r2SCAN+rVV10 gives Cs2LiGaP2 (Ibam) a hole effective mass along a of 0.61 m0, a c-axis hole effective mass of 1.4 m0 and a b-axis hole mass mh,b of 20 m0.
r2SCAN+rVV10 gives Bi2Ca3Te6 (R-3m, No. 166) an effective hole mass parallel to the ab plane of 0.54 m0 and a c-axis hole effective mass of 10 m0.